Calculated properties

1. Cu6CoSnS8 (F-43m): r2SCAN magnetic moment 0.10 μB per atom
2. HgOsCl5 (P-1, triclinic): r2SCAN+rVV10 magnetic moment 0.04 μB per atom
3. Zr2Co3Pt (R-3m, rhombohedral): r2SCAN magnetic moment 0.59 μB per atom
4. C16H20CoO10 (P-1, triclinic): r2SCAN+rVV10 magnetic moment 0.06 μB per atom
5. MoNi14Ge (P4/mmm, tetragonal): r2SCAN magnetic moment 0.00 μB per atom
6. RbBa2Cr2Cl11 (I4/mmm, tetragonal): r2SCAN+U+rVV10 magnetic moment 0.00 μB per atom
7. CuZn2F8 (C2/m, monoclinic): r2SCAN magnetic moment 0.09 μB per atom
8. CrCoRu2 (P4/mmm): r2SCAN magnetic moment 0.10 μB per atom